{"formula": "trigonal Cd2SrSi2", "sg": "P-3m1", "xc": "DFT (r2SCAN)", "density of states within about 0.2 eV of the Fermi level [states/eV per atom]": 0.635}
{"formula": "tetragonal Pt2ZrSi2", "sg": "I4/mmm", "xc": "DFT (LDA)", "density of states within about 0.2 eV of the Fermi level [states/eV per atom]": 0.663}
{"formula": "γ-TiAl", "sg": "P4/mmm", "case": "at 6 GPa", "xc": "DFT (r2SCAN)", "density of states within about 0.2 eV of the Fermi level [states/eV per atom]": 0.775, "mean Fermi velocity [10⁵ m/s]": 4.175, "Drude plasma energy (mean over directions) [eV]": 5.141, "Drude plasma energy (in the basal plane) [eV]": 5.326, "Drude plasma energy (along c) [eV]": 4.748, "resistivity times mean free path, ρλ (mean over directions) [10⁻¹⁶ Ω m²]": 8.834}
{"formula": "hexagonal LaS (lanthanum monosulfide)", "sg": "P63/mmc", "xc": "DFT (r2SCAN)", "remark": "doubtful", "density of states within about 0.2 eV of the Fermi level [states/eV per atom]": 0.671}
{"formula": "tetragonal Ge3Sn", "sg": "P-4m2", "xc": "DFT (r2SCAN)", "density of states within about 0.2 eV of the Fermi level [states/eV per atom]": 0.030}
{"formula": "B2 ruthenium aluminide", "sg": "Pm-3m", "xc": "WC", "density of states within about 0.2 eV of the Fermi level [states/eV per atom]": 0.773, "mean Fermi velocity [10⁵ m/s]": 5.691, "Drude plasma energy (mean over directions) [eV]": 7.850, "resistivity times mean free path, ρλ (mean over directions) [10⁻¹⁶ Ω m²]": 5.557}
{"formula": "NiAs-type SnCu", "sg": "P63/mmc", "xc": "DFT (LDA)", "density of states within about 0.2 eV of the Fermi level [states/eV per atom]": 0.456}
{"formula": "tetragonal Nb2HfN3", "sg": "I4/mmm", "xc": "PW91", "density of states within about 0.2 eV of the Fermi level [states/eV per atom]": 0.405}
{"formula": "BaGe2", "sg": "P-3m1", "xc": "DFT (PBEsol)", "density of states within about 0.2 eV of the Fermi level [states/eV per atom]": 0.163, "mean Fermi velocity [10⁵ m/s]": 4.414, "shear modulus (Hill average) [GPa]": 30.66, "Young's modulus (Hill average) [GPa]": 76.14, "elastic constant C11 [GPa]": 92.41, "elastic constant C12 [GPa]": 27.63}
{"formula": "beta-molybdenum monoboride", "xc": "DFT (PBEsol)", "density of states within about 0.2 eV of the Fermi level [states/eV per atom]": 0.445, "mean Fermi velocity [10⁵ m/s]": 5.863, "Drude plasma energy (mean over directions) [eV]": 6.855, "resistivity times mean free path, ρλ (mean over directions) [10⁻¹⁶ Ω m²]": 7.063}
{"formula": "tetragonal NbZrHf2N4", "sg": "I-4m2", "xc": "DFT (PBEsol)", "density of states within about 0.2 eV of the Fermi level [states/eV per atom]": 0.372, "shear modulus (Hill average) [GPa]": 163.1, "Young's modulus (Hill average) [GPa]": 412.1, "elastic constant C11 [GPa]": 645.5, "elastic constant C12 [GPa]": 113.0, "elastic constant C13 [GPa]": 112.4}
{"formula": "nickeline (NiAs)", "sg": "P63/mmc", "case": "at 4 GPa", "xc": "DFT (LDA)", "density of states within about 0.2 eV of the Fermi level [states/eV per atom]": 0.514, "mean Fermi velocity [10⁵ m/s]": 6.064}
{"formula": "half-Heusler SnAuMg", "xc": "DFT (LDA)", "density of states within about 0.2 eV of the Fermi level [states/eV per atom]": 0.333, "mean Fermi velocity [10⁵ m/s]": 10.26}
{"formula": "A15 V3Sb", "xc": "DFT (LDA)", "remark": "doubtful", "density of states within about 0.2 eV of the Fermi level [states/eV per atom]": 0.579}
{"formula": "D022 titanium trialuminide", "xc": "DFT (r2SCAN)", "density of states within about 0.2 eV of the Fermi level [states/eV per atom]": 0.409, "mean Fermi velocity [10⁵ m/s]": 4.958, "Drude plasma energy (mean over directions) [eV]": 4.382, "Drude plasma energy (in the basal plane) [eV]": 4.535, "Drude plasma energy (along c) [eV]": 4.059, "resistivity times mean free path, ρλ (mean over directions) [10⁻¹⁶ Ω m²]": 14.52}
{"formula": "orthorhombic Mo2TiNb", "sg": "Cmmm", "xc": "DFT (PBE)", "density of states within about 0.2 eV of the Fermi level [states/eV per atom]": 1.089, "mean Fermi velocity [10⁵ m/s]": 3.800}
{"formula": "WTiC", "sg": "I-4m2", "xc": "DFT (PBEsol)", "density of states within about 0.2 eV of the Fermi level [states/eV per atom]": 0.554}
{"formula": "rhombohedral Al2Ta3Ti3", "sg": "R32", "xc": "revPBE", "density of states within about 0.2 eV of the Fermi level [states/eV per atom]": 1.386}
{"formula": "hcp Hf", "sg": "P63/mmc", "xc": "revPBE", "density of states within about 0.2 eV of the Fermi level [states/eV per atom]": 0.778, "mean Fermi velocity [10⁵ m/s]": 4.085, "Drude plasma energy (mean over directions) [eV]": 4.137, "Drude plasma energy (in the basal plane) [eV]": 4.096, "Drude plasma energy (along c) [eV]": 4.218, "resistivity times mean free path, ρλ (mean over directions) [10⁻¹⁶ Ω m²]": 14.02}
{"formula": "cubic CdBa", "sg": "Pm-3m", "xc": "rSCAN", "density of states within about 0.2 eV of the Fermi level [states/eV per atom]": 0.733, "mean Fermi velocity [10⁵ m/s]": 6.255}
{"formula": "trigonal InAg", "sg": "P-3m1", "xc": "DFT (PBE)", "remark": "doubtful", "density of states within about 0.2 eV of the Fermi level [states/eV per atom]": 0.298, "mean Fermi velocity [10⁵ m/s]": 10.45}
{"formula": "WTaCSi", "sg": "P3m1", "case": "on the lattice of WMoCSi", "xc": "DFT (LDA)", "density of states within about 0.2 eV of the Fermi level [states/eV per atom]": 0.626, "mean Fermi velocity [10⁵ m/s]": 2.938}
{"formula": "Ag (silver)", "xc": "BLYP", "density of states within about 0.2 eV of the Fermi level [states/eV per atom]": 0.284, "mean Fermi velocity [10⁵ m/s]": 13.90, "shear modulus (Hill average) [GPa]": 17.23, "Young's modulus (Hill average) [GPa]": 47.68, "elastic constant C11 [GPa]": 81.47, "elastic constant C12 [GPa]": 61.70, "experiment": "shear modulus = 30 GPa (bulk), Young's modulus = 82.7 GPa (293 K, isotropic aggregate), C11 = 123 GPa, C12 = 93.4 GPa (single crystal, 293 K)"}
{"formula": "trigonal Al3Pt2", "sg": "P-3m1", "case": "+0.5% uniaxial strain along [0001]", "xc": "DFT (PBE)", "density of states within about 0.2 eV of the Fermi level [states/eV per atom]": 0.175, "energy relative to the unstrained cell [meV/atom]": 0.312, "uniaxial stress, positive in tension [GPa]": 1.274}
{"formula": "K", "sg": "Im-3m", "case": "at 6 GPa", "xc": "r2SCAN+rVV10", "density of states within about 0.2 eV of the Fermi level [states/eV per atom]": 0.651, "mean Fermi velocity [10⁵ m/s]": 7.895}
{"formula": "hexagonal TiS (titanium monosulfide)", "sg": "P-6m2", "xc": "DFT (PBE)", "remark": "doubtful", "density of states within about 0.2 eV of the Fermi level [states/eV per atom]": 0.202}
{"formula": "Cu3Au-type Ir3Zr", "xc": "LDA+SOC", "density of states within about 0.2 eV of the Fermi level [states/eV per atom]": 0.696, "mean Fermi velocity [10⁵ m/s]": 4.986}
{"formula": "α-tantalum hemicarbide", "xc": "DFT (LDA)", "density of states within about 0.2 eV of the Fermi level [states/eV per atom]": 0.238, "mean Fermi velocity [10⁵ m/s]": 4.263}
{"formula": "hexagonal Nb2AsP", "sg": "P-6m2", "xc": "DFT (PBE)", "density of states within about 0.2 eV of the Fermi level [states/eV per atom]": 0.236, "mean Fermi velocity [10⁵ m/s]": 2.996}
{"formula": "auricupride (Cu3Au)", "xc": "DFT (PBEsol)", "density of states within about 0.2 eV of the Fermi level [states/eV per atom]": 0.293, "mean Fermi velocity [10⁵ m/s]": 8.555, "shear modulus (Hill average) [GPa]": 56.27, "Young's modulus (Hill average) [GPa]": 152.1, "elastic constant C11 [GPa]": 215.4, "elastic constant C12 [GPa]": 149.0, "experiment": "C11 = 187 GPa (L1_2, single crystal, 298 K), C12 = 138.3 GPa (single crystal); Cu3Au (fcc, Fm-3m): Young's modulus = 114.74 GPa (polycrystal)"}
{"formula": "hexagonal rhenium diboride", "case": "+0.5% uniaxial strain along [0001]", "xc": "DFT (PBEsol)", "density of states within about 0.2 eV of the Fermi level [states/eV per atom]": 0.215, "Drude plasma energy (mean over directions) [eV]": 6.132, "Drude plasma energy (in the basal plane) [eV]": 4.561, "Drude plasma energy (along c) [eV]": 8.437, "resistivity times mean free path, ρλ (mean over directions) [10⁻¹⁶ Ω m²]": 10.78, "resistivity times mean free path, ρλ (in the basal plane) [10⁻¹⁶ Ω m²]": 17.12}
{"formula": "cubic Sc3BTl", "sg": "Pm-3m", "xc": "optB88-vdW", "density of states within about 0.2 eV of the Fermi level [states/eV per atom]": 1.026}